First-principles data

With DFT (r2SCAN), we obtain for the 119Sn Mössbauer spectrum of cubic Y4Co7Sn6 in Im-3m an isomer shift against CaSnO3 or SnO2 (Sn) of 1.77 mm/s.
Calculations on triclinic V2O3F3 in P1 with r2SCAN+U (remark: Some of its fitted couplings may be false, so none of these values can be relied on) yield a Curie Weiss temperature of -10 K.
Calculations on Cs3Mn2InBr9 in P-3m1 with r2SCAN+U+rVV10 yield a nearest neighbours (Mn–Br) of 2.67 Å, a nearest neighbours (In–Br) of 2.83 Å and a nearest neighbours (Cs–Br) of 3.86 Å.
With DFT (r2SCAN), we obtain for Co2Ni7 in P-31m a site moments (Co) of 1.99 μB.
Calculations on orthorhombic RbMn2Cl5 in Cmcm with r2SCAN+U+rVV10 yield an electron density of states mass of 9.2 m_e, an effective density of conduction states at 300 K of 7e+20 per cm³, a distance to the next conduction band of its spin of 0.00 eV, a hole mass of 20 m_e, a hole density of states mass of 15 m_e and an effective density of valence states at 300 K of 1.5e+21 per cm³.
With r2SCAN shifted to the HSE06 gap + SOC, we obtain for Na4USe5 in I4/m a calculated onset above band gap of 0.11 eV, an onset of direct absorption at 10 per μm of 1.56 eV, a direct absorption at 589 nm of 8.7 per μm and an efficiency of an ideal solar cell 0.5 μm thick by direct absorption of 29.3 %.
With hybrid DFT (HSE06), we obtain for K2NaAlSb2 in Ibam a calculated least direct gap of 1.81 eV, a calculated band gap with spin-orbit coupling of 1.50 eV and a calculated least direct gap with spin-orbit coupling of 1.72 eV.
Calculations on cubic Hf3Al3C in Fd-3m with DFT (r2SCAN) yield an absorption of a small sphere in water (400 to 700 nm) of 12 μm²/μm³ and an absorption of a small sphere in water (700 to 1350 nm) of 6.3 μm²/μm³.